Calculated properties

r2SCAN+D3(BJ)-ATM run on triclinic Lu3La5Si8O28 (P1) (remark: doubtful: it includes the strain energy of another functional's geometry) finished: energy of mixing from Lu2Si2O7 and La2Si2O7 in the P43212 structure = 19.91 meV/atom